{"compound": "H-atom loss on electron ionization of gaseous HfH3Cl (products: HfH2Cl⁺ + H + 2 e⁻)", "method": "CCSD(T)//ωB97X-D3(BJ)", "remark": "not checked against measurements", "thermochemical onset at 0 K [eV]": 10.76}
{"compound": "slab model of the monoclinic ZrO2 (110) surface (P21/c, free-standing, 8 cation layers)", "system": "1 × (O → NH) per face per cell, cell area 39 Å²", "method": "PBEsol on r²SCAN+rVV10 geometries", "remark": "not checked against measurements", "γ_surf (mean of both faces, relative to the crystal and free NH3 and H2O at 0 K) [J m⁻²]": 1.8, "formation energy relative to bulk monoclinic P21/c and gas-phase NH3 and H2O at 0 K [meV per cation]": 551.7, "reaction energy ΔE per replacement of O with NH on the pristine film, consuming NH3 and releasing H2O (negative if favourable) [eV]": 1.112}
{"compound": "pristine (001) facet of C54-type TiSi2", "system": "N atom (bonded to O and N, and to Si and Ti of the surface) of intact adsorbed N2O, θ = 0.64 nm⁻²", "method": "PBEsol ΔSCF on r²SCAN+rVV10 geometries", "remark": "not checked against measurements; the thin slab distorts; the surface is metastable, as it has a lower form; at best metastable, as a reacted form is lower", "core-level N 1s binding-energy shift (relative to N bonded to N and O in gaseous N2O, after adding the adsorbate-free surface's work function) [eV]": -8.37}
{"compound": "(110)Ge/GeO2 structure", "system": "Ge atom (bonded to 1 H at 1.51 Å and 3 O at 1.74 to 1.77 Å; 2.0 Å into the amorphous GeO2 from the interface) in a stack", "method": "r²SCAN ΔSCF on HSE06 geometries", "remark": "atoms' shifts narrowly missed their lab check; one small model of the interface; includes this model's interface dipole", "Ge 2p chemical shift from the average binding energy in the bulk-like region of the elemental Ge [eV]": 1.53}
{"compound": "cubic CoSi2 (cobalt disilicide)", "space_group": "Fm-3m", "system": "freestanding nanowire (growth direction [110], diameter 0.46 nm), 5-atom Co2Si3 repeat unit", "method": "r2SCAN", "fractional coordination loss 1 − ⟨Z⟩/Z_bulk of the ideal cut (neighbors within 2.76 Å) [%]": 52, "share of atoms with fewer nearest neighbours than in the bulk (ideal cut) [%]": 100}
{"compound": "gaseous HfCp2(OH)2⁻", "system": "doublet, anion of: bis(cyclopentadienyl)dihydroxohafnium", "method": "ωB97X-D3(BJ)", "remark": "more diffuse functions might bind the anion more; the ion is at best metastable", "Hirshfeld charge of the hafnium atom [e]": 0.49, "Hirshfeld (stockholder) charge per cyclopentadienyl fragment [e]": -0.40, "Hirshfeld (stockholder) charge on each hydroxo group [e]": -0.35, "net Hirshfeld spin population at the Hf site": 0.48, "Hirshfeld spin population on each cyclopentadienyl ligand": 0.22, "min ρ_spin(OH ligand, Hirshfeld)": 0.03}
{"compound": "amorphous In-Ga-Zn-O (In:Ga:Zn = 1:3:2)", "system": "H atom (of a hydroxyl; nearest O at 0.981 and 2.07 Å; its O has Ga at 1.88 Å (which has 4 O), Zn at 1.97 Å (4 O), Zn at 2.39 Å (5 O)) at interstitial H (charge +1; as a hydroxyl; nearest metals Ga at 2.3 Å, Zn at 2.4 Å, Zn at 2.7 Å, Zn at 2.7 Å and Ga at 3.2 Å)", "method": "HSE06 on r²SCAN geometries", "remark": "such values missed their lab check, which had only other elements; a learned potential made the glass", "C_Q (e²qQ/h) of ²H [MHz]": 0.249, "quadrupolar asymmetry parameter η_Q": 0.08}
{"compound": "Mo", "space_group": "Im-3m", "system": "free-standing 0.63 nm thick (100) film, 4 atomic layers, 300 K, current along [011]", "method": "PBEsol + non-self-consistent spin-orbit coupling on rescaled r²SCAN geometries", "remark": "not checked against measurements; functionals differ widely on its moments", "width-normalised Sharvin conductance G_Sh/W [G₀/nm]": 9.83, "ballistic Landauer conductance per cross-sectional area G/A [×10¹⁵ S/m²]": 1.22, "area-normalized ballistic conductance relative to bulk": 0.995, "conductivity normalised by its bulk value at the same constant τ": 0.505}
{"compound": "α-cristobalite SiO2(101) with 4.9 single Si-OH groups per nm²", "system": "reaction O-Si(SiCl3)Cl2* + H → O-Si(SiCl3)Cl* + HCl (ligand's removal by a hydrogen atom; following O-H* + Si2Cl6 → O-Si(SiCl3)Cl2* + HCl; the grafted Si is bonded to one O of the surface; SiCl3 = trichlorosilyl), 1.63 nm² surface cell", "method": "r²SCAN+rVV10", "QTAIM (Bader) charge of the reacting Si atom at the transition state [e]": 2.06, "QTAIM (Bader) charge of the reacting Cl atom at the transition state [e]": -0.52, "QTAIM (Bader) charge of the reacting H atom at the transition state [e]": 0.11}
{"compound": "TiN (100), bare", "system": "SiH2I2 adsorbed on a full inhibitor layer of aniline (bound by aniline → C6H6N* + ½ H2; 4.5 per nm²), 1.78 nm² supercell", "method": "rev-vdW-DF2//r²SCAN+rVV10", "remark": "not checked against measurements", "E_ads of the molecule (negative = bound) [eV]": -0.32}
{"compound": "gas-phase dissociative ionization e⁻ + Al(OEt) → Al⁺ + OEt + 2 e⁻", "method": "CCSD(T)//ωB97X-D3(BJ)", "remark": "not checked against measurements; a structure keeps a stray imaginary mode", "thermochemical onset at 0 K [eV]": 11.04}
{"compound": "pristine Cu(100)", "system": "ordered monolayer of the thiol C8H18S (R-SH → RS* + ½ H2, R = octyl), surface density 3.94 molecules per nm², 1 in each cell", "method": "r²SCAN+rVV10 on rev-vdW-DF2 geometries", "remark": "not checked against measurements; without the metal adatoms that real thiolates bind", "monolayer formation energy per molecule from the uncoated substrate and the vapor (negative values favorable) [eV]": -2.35}
{"compound": "cubic Ir (iridium)", "space_group": "Fm-3m", "system": "Ir divacancy", "method": "PBEsol + transition-state theory with r²SCAN vibrations", "remark": "the same calculation in r2SCAN missed its lab check on diffusion in compounds, but not in pure metals", "base-10 logarithm of the defect diffusivity in cm²/s at 300 °C": -17.1}
{"compound": "amorphous In-Ga oxide (In:Ga = 1:5)", "system": "O atom (bonded to 3 Ga; 2.58 Å from the defect) at an O vacancy (charge 0; the missing O was bonded to 3 Ga; nearest metals Ga at 1.5 Å, Ga at 1.6 Å, Ga at 2.2 Å, Ga at 3.5 Å and Ga at 3.9 Å)", "method": "r2SCAN", "remark": "not checked against measurements; a learned potential made the glass; with the core hole its sign may differ", "O 1s binding energy shift without final-state effects, relative to the O average in the defect-free film [eV]": 1.15, "O 1s BE shift (initial state only, same atom, defective minus pristine) [eV]": 0.39}
{"compound": "the gas-phase dissociative ionization e⁻ + HSO2 → S(O)H + O⁺ + 2 e⁻", "method": "ωB97M-V//ωB97X-D3(BJ)", "remark": "not checked against measurements", "thermochemical onset at 0 K [eV]": 17.52}
{"compound": "adsorbed Pt(CH2) on the Si-terminated (011) facet of PtSi (axes chosen so that b < a < c)", "method": "r²SCAN+rVV10//rev-vdW-DF2", "remark": "the same calculation in rev-vdW-DF2 missed its lab check", "energy of formation from Pt(s), CH4(g) and H2(g) [eV]": 1.16}
{"compound": "gaseous MoCl4(OH)⁻", "system": "triplet, anion of: tetrachloro(hydroxo)molybdenum", "method": "ωB97X-D3(BJ)", "Hirshfeld charge of the molybdenum atom [e]": 0.56, "Hirshfeld q_min(Cl) [e]": -0.41, "max. Hirshfeld charge on one Cl atom [e]": -0.28, "Hirshfeld partial charge of the OH fragment [e]": -0.20, "net Hirshfeld spin population at the Mo site": 1.65, "lowest Hirshfeld spin population on a single Cl atom": 0.06}
{"compound": "a-InZnO (In:Zn = 1:3)", "system": "O atom (neighbours Zn at 1.93 Å (which has 4 O), Zn at 1.98 Å (4 O), Zn at 2.05 Å (5 O), In at 2.09 Å (6 O)), non-defective cell, melt-quench realization 1, spectrum broadened by 1 eV, photon energies calibrated using the experimental ZnO peak", "method": "r²SCAN with a full core hole", "remark": "not checked against measurements; a learned potential made the glass", "σ_peak (O K-edge absorption, 1st of 3 peaks) [Mb]": 0.82, "O K-edge XAS peak cross-section (peak 2 of 3) [Mb]": 0.92, "O K-edge absorption cross section at the 3rd of 3 peaks [Mb]": 0.40}
{"compound": "the gas-phase ligand exchange Rh(C2H4)2Cp + AlH3 → RhH(C2H4)2 + AlH2Cp", "method": "PW6B95-D3(BJ)//ωB97X-D3(BJ)", "remark": "not checked against measurements", "relative enthalpy ΔH of the singlet TS in step 1 of 2 at 298 K (separated reactants as zero) [kJ mol⁻¹]": 8.3}
{"compound": "gas-phase reaction In(OiPr)3 + H2O → In(OH)(OiPr)2 + iPrOH", "method": "transition-state theory on r²SCAN-D4//PBE0-D3(BJ)", "remark": "not checked against measurements; the saddle lies below the separated products; the reactants first form a complex; the barrier from the reactants' complex may be much higher; at the collision or kT/h limit", "common logarithm of the pseudo-unimolecular rate constant in s⁻¹ at 300 °C with the co-reactant at 100 Pa": 6.9, "common logarithm of the pseudo-unimolecular rate constant in s⁻¹ at 400 °C with the co-reactant at 100 Pa": 6.9}
{"compound": "interstitial H at the metastable form of the Σ5 (310)[001] symmetric tilt grain boundary in θ-CuAl2", "system": "area per solute atom of 0.91 nm²", "method": "RPBE", "remark": "not checked against measurements; a lower structure may exist", "most negative segregation energy from an interstitial site in bulk CuAl2 (negative if segregation is favoured) [eV]": -0.17}
{"compound": "Ta 5-mer on clean Si(100) reconstructed p(2×2) with buckled dimers", "system": "unreacted with the surface", "method": "r²SCAN+rVV10", "remark": "this method missed its lab check; an atom lies within the surface; a larger cell may hold a lower, longer shape; rests on an intact structure that is metastable against reacting with the surface; the flat form isn't level", "energy of the heaped or upright form less the flat-lying form [eV]": -0.23}
{"compound": "2H-moly disulfide", "space_group": "P6_3/mmc", "system": "Co_i defect", "method": "HSE06", "remark": "a lower state may be missing; this method missed its lab check on levels", "zero-phonon line for hole capture in charge state 0 [eV]": 1.08, "Franck-Condon shift d_FC for capture of a hole by a center of charge 0 [eV]": 0.10, "mean energy of the phonons coupled to hole capture by a centre of charge 0 [meV]": 37, "lower-bound Huang-Rhys factor for capture of a hole by the defect with charge 0": 2.8, "classical NMP hole-capture barrier (initial charge state 0) [eV]": 2.30, "peak emission energy E_em for hole capture at charge 0 (if radiative) [eV]": 0.98}
{"compound": "gaseous Sn(Me-amd)2", "system": "Me-amd: N,N'-dimethylacetamidinato", "method": "PBE0-D3(BJ)", "shortest Sn-N distance, centre to ligand [angstrom]": 2.189, "d_max(Sn-N), center to ligand [angstrom]": 2.359, "partial charge on the central Sn from IAO population analysis [e]": 0.70, "Bader partial charge on the Sn centre [e]": 1.22}
{"compound": "gaseous Al(NCO)3", "system": "name: tris(isocyanato)aluminium", "method": "CCSD(T)//ωB97X-D3(BJ)", "remark": "not checked against measurements", "vertical ionisation energy (VIE) [eV]": 11.25, "ionization energy (adiabatic) [eV]": 11.00, "vertical electron affinity EA_v [eV]": 0.08, "adiabatic electron affinity E_ea [eV]": 1.56, "anion vertical detachment energy [eV]": 2.90}
{"compound": "zinc-blende SiGe", "space_group": "F-43m", "system": "Ta migration by the interstitial mechanism, an ordered alloy, path: the lowest for long-range travel, charge 0", "method": "r2SCAN", "remark": "a change of spin could lower the barrier; not checked against measurements", "activation barrier for hopping [eV]": 2.16, "migration volume ΔV_m = ∂E_m/∂P [Å3]": 15.3, "slope of migration energy vs. tensile biaxial strain in the (001) plane [meV/%]": -105, "min. dE_m/dε over orientations (uniaxial stress ∥ [110], tensile ε > 0) [meV/%]": -56, "(∂E_m/∂ε)_max over orientations, uniaxial stress along [110], tension positive [meV/%]": -45}
{"compound": "cubic NiAl (nickel monoaluminide)", "space_group": "Pm-3m", "system": "Mo_Ni defect, rich limits from the elemental reference phases or the onset of spontaneous vacancy formation, neglecting secondary compound phases", "method": "optB86b-vdW on r²SCAN geometries", "remark": "not checked against measurements", "heat of solution of bulk molybdenum at the Ni-rich limit [eV]": 1.90, "heat of solution of bulk molybdenum at the Al-rich limit [eV]": 0.84}
{"compound": "amorphous In-Ga oxide (In:Ga = 3:1)", "system": "O atom (bonded to 3 In and 1 Ga at 1.98 to 2.29 Å), defect-free, quenched sample 3", "method": "r2SCAN", "remark": "such values missed their lab check; a learned potential made the glass", "¹⁷O C_Q [MHz]": -1.98, "quadrupolar asymmetry parameter η_Q": 0.42}
{"compound": "gas-phase dissociative ionization e⁻ + BMe → B⁺ + CH3 + 2 e⁻", "method": "B2GP-PLYP-D3(BJ)//ωB97X-D3(BJ)", "remark": "not checked against measurements", "thermochemical onset at 0 K [eV]": 12.30}
{"compound": "cubic aluminium antimonide", "system": "Fe_i defect", "method": "HSE06", "remark": "a lower state may be missing; this method missed its lab check", "highest thermodynamically stable charge state [e]": 1}
{"compound": "fragmentation of an isolated InCl2(OH2) molecule into InCl2⁻ and H2O upon electron attachment", "method": "PBE0-D3(BJ)//ωB97X-D3(BJ)", "remark": "not checked against measurements", "thermochemical onset at 0 K [eV]": -2.62}
{"compound": "TiO2 (anatase, 16 f.u.) with 1 of the Ti sites occupied by Ba and 1 of the O sites vacant", "system": "lowest arrangement found, stress-free, space group Pm, the ideal anatase cell's axes a ≤ b, single domain at 0 K and fixed strain", "method": "LDA", "remark": "the same calculation in r2SCAN+rVV10 missed its lab check; the anatase cell is partly reconstructed; functionals disagree on whether it's polar; the cell is polar, so this may be a frozen ferroelectric's response", "effective k value along a over ±1 MV/cm": 68.1, "dielectric polarisation induced along a by a 1 MV cm⁻¹ field [μC/cm²]": 5.94, "stored energy density ∫E dP from 0 to 1 MV/cm along a [J/cm³]": 2.47}